With transition-state theory on rev-vdW-DF2//r2SCAN+rVV10, we obtain for the reaction O-H* + Hf(NMe2)4 → O-Hf(NMe2)3* + HNMe2 (Hf(NMe2)4 = tetrakis(dimethylamido)hafnium) at a full inhibitor layer of bis(dimethylamino)dimethylsilane (bound by SiMe2(NMe2)2 + H* → SiC4H12N* + C2H7N; 2.1 per nm²) on amorphous SiO2 with 4.1 OH/nm² (cell footprint 1.45 nm², gas pressure set to 10 Pa) (remark: not checked against measurements; one patch of a glass that a learned potential made; the slab has a lower form; with estimated vibrations) a log10 of the net turnover frequency in s⁻¹ at 150 °C, neglecting competing reactions of -4.7, a log10 of the net turnover frequency in s⁻¹ at 250 °C, neglecting competing reactions of -4.6 and a log10 of the net turnover frequency in s⁻¹ at 350 °C, neglecting competing reactions of -4.5.

With transition-state theory on HSE06-D3(BJ)//r2SCAN+rVV10, we obtain for the reaction [C4H10N]H* + Hf(NMe2)4 → [C4H10N]Hf(NMe2)3* + HNMe2 (Hf(NMe2)4 = tetrakis(dimethylamido)hafnium) at a full inhibitor layer of butylamine (bound by BuNH2 → C4H11N*; 1.7 per nm²) on amorphous Si3N4 film surface with NH2 and NH site densities of 4.3 and 4.3 nm⁻², respectively (cell footprint 1.16 nm², gas pressure set to 10 Pa) (remark: not checked against measurements; an unconfirmed saddle; its edge-sharing tetrahedra may be unusually reactive; one patch of a glass that a learned potential made; other bonds change too; the slab has a lower form; with estimated vibrations) a log10 of the net turnover frequency in s⁻¹ at 150 °C, neglecting competing reactions of -3.0, a log10 of the net turnover frequency in s⁻¹ at 250 °C, neglecting competing reactions of -3.8 and a log10 of the net turnover frequency in s⁻¹ at 350 °C, neglecting competing reactions of -4.3.